With DFT (r2SCAN), we obtain for an O atom (neighbours Ga at 1.90 Å (which has 4 O), Zn at 2.09 Å (4 O), In at 2.14 Å (4 O), In at 2.58 Å (6 O); 4.12 Å from the defect) at an O vacancy holding one H (charge 0; as H on metal; the missing O was bonded to 1 In, 1 Ga and 1 Zn; nearest metals Zn at 1.8 Å, In at 2.4 Å, Ga at 2.8 Å, In at 3.2 Å and Zn at 3.4 Å) in a-InGaZnO4 (low density, 5.53 g/cc) (remark: not checked against measurements; a learned potential made the glass; it may ionize in a larger cell; this form is never the stable one in HSE06) an A_iso(¹⁷O) of -68.9 MHz, an oxygen-17 principal hyperfine parameter A of smallest magnitude of -60.3 MHz, an oxygen-17 principal hyperfine parameter A of intermediate magnitude of -60.5 MHz and a largest-magnitude ¹⁷O A-tensor principal component of -85.9 MHz.